compound	space group	system	method	remark	result
Mg2Ir3Sb	P-3m1	(10-10) surface, 7.7 Å film	rev-vdW-DF2	-	average DOS within approximately ±0.2 eV of the Fermi level 0.643 states/eV per atom
alpha-divanadium pentoxide	-	Te(V), 1 in 8	optPBE-vdW	doubtful	total spin magnetic moment of the cell 0.499 Bohr magnetons; maximum local spin moment 0.090 Bohr magnetons
PtAg3	R-3m	(11-20) surface, 4.2 Å film	HISS	-	work function Φ 4.2 eV
RhPt3	P4/mmm	-	DFT-PBEsol	-	average volume per atom 15 Å3/atom
LuBiO4	C2/c	-	DFT-PBEsol	without LO-TO splitting	ω_max(Γ) 619 cm-1
MgCd5Te6	P-4m2	v(Cd)⁰ (site 2 of 3), 24-atom cell	DFT-PBEsol	doubtful	total spin magnetic moment of the cell 0.296 Bohr magnetons; maximum local spin moment 0.046 Bohr magnetons
C40 chromium disilicide	P6222	Ca(Cr), 1 in 9	DFT (r2SCAN)	-	a-axis lattice constant 4.478 Å; lattice parameter c 6.370 Å; average distance from the impurity site to the 10 nearest atoms 2.639 Å; per-atom volume change ΔV/V0 6.114 %
W4Ta7Mo5	P-43m	-	MS-PBEl	doubtful	n(193 nm) 1.214
Sr4Sn2Bi5	P2/m	-	DFT (r2SCAN)	-	smallest interatomic separation 2.851 Å
Hf3Zn3N	Fd-3m	Sb(Hf), 1 in 12	rev-vdW-DF2	doubtful: it includes the strain energy of another functional's geometry	substitutional energy 3.0 eV
Ru3AuAl4	Pmmm	Ga substituting for Al (next to 6 Al and 8 Ru), 1 in 16	hybrid DFT (HSE06)	-	average DOS within approximately ±0.4 eV of the Fermi level 0.158 states/eV per atom
Hf2S3	R-3	-	DFT (r2SCAN)	-	average DOS within approximately ±0.4 eV of the Fermi level 0.363 states/eV per atom
Ca3Rh8In	Cm	Ca(Rh)⁰ (site 4 of 4), 36-atom cell	hybrid DFT (HSE06)	-	average DOS within approximately ±0.4 eV of the Fermi level 0.584 states/eV per atom
PtPS	P213	Br substituting for S, 1 in 16	DFT (r2SCAN)	-	average DOS within approximately ±0.4 eV of the Fermi level 0.425 states/eV per atom
C15 LaPt2	-	Ni(Pt), 1 in 16	hybrid DFT (HSE06)	-	substitutional energy 1.2 eV
Tl3ClBr2	Immm	-	hybrid DFT (HSE06)	-	a-axis lattice constant 4.718 Å; unit cell dimension b 6.690 Å; lattice parameter c 14.16 Å; mass per unit volume 6.006 g/cm³; average nearest-neighbor distance ⟨dNN⟩ 3.307 Å; smallest interatomic separation 3.266 Å
YSc4AlN6	Cm	C(N) (next to 1 Al, 3 Sc and 2 Y), 1 in 12	DFT (r2SCAN)	-	a-axis lattice constant 16.58 Å; unit cell dimension b 3.194 Å; lattice parameter c 5.572 Å; average distance from the impurity site to the 6 nearest atoms 2.286 Å; per-atom volume change ΔV/V0 0.811 %
GaAlSb2	Pmn21	(100) surface, 13.0 Å film	rev-vdW-DF2	doubtful: it includes the strain energy of another functional's geometry	surface energy γ 0.6 J/m2
TiSiO4	Pmmm	-	DFT (r2SCAN)	doubtful	average electron effective mass 1.19 m_0
MnFe3	I4/mmm	(100) surface, 5.1 Å film	PBEsol+DMFT	-	largest paramagnetic-state d-shell local moment at long times 3.604 Bohr magnetons; largest equal-time local magnetic moment of any d shell 3.744 Bohr magnetons
KAg3CdC6N6	P312	v(C)⁰, 34-atom cell	DFT (r2SCAN)	doubtful: it relaxed to a cell whose proportions differ from the given one's by over 8%	total spin magnetic moment of the cell 2 Bohr magnetons; maximum local spin moment 1.562 Bohr magnetons
LaTiAlGe2	I-4m2	(100) surface, 4.1 Å film	DFT-PBEsol	-	computed E_gap 0.2 eV
HfZrAs2S2	Imm2	(100) surface, 5.3 Å film	MACE-MPA-0 (machine-learned potential)	-	surface energy γ 1.1 J/m2
BaMg2AgZn	I4mm	-	hybrid DFT (HSE06)	doubtful: it includes the strain energy of another functional's geometry	enthalpy of formation -0.2 eV/atom
Ir4Co	I4/m	-	DFT-PBEsol	-	polycrystalline transverse sound velocity 3.201 km s⁻¹; Debye temperature ΘD from the average sound velocity 445.4 K
Ba4SrZn5	P4/mmm	(101) surface, 11.6 Å film	hybrid DFT (HSE06)	doubtful	average DOS within approximately ±0.2 eV of the Fermi level 0.709 states/eV per atom
niobium oxydibromide	-	free-standing 2D crystal	r2SCAN+SOC	-	CBM depth below vacuum 4.7 eV
CoP2O7	C2	N substituting for O (site 1 of 4), 1 in 21	hybrid DFT (HSE06)	doubtful	computed largest Eg near the Fermi energy 1.625 eV
RhTeBr	C2/m	free-standing 2D crystal, 3 layers	HISS+SOC	-	valence band maximum below the vacuum level 6.2 eV
barium zinc oxide	Pnma	(100) surface, 11.9 Å film	r2SCAN+SOC	doubtful: it includes the strain energy of another functional's geometry	surface energy γ 1.0 J/m2
MgZr2	C2/m	(10-11) surface, 13.7 Å film	DFT (r2SCAN)	-	surface energy γ 1.5 J/m2
BaRh4O8	R-3m	P(O) (site 1 of 2), 1 in 16	DFT-PBEsol	-	computed largest Eg near the Fermi energy 0.312 eV; computed energy gap between occupied and unoccupied states 0.000 eV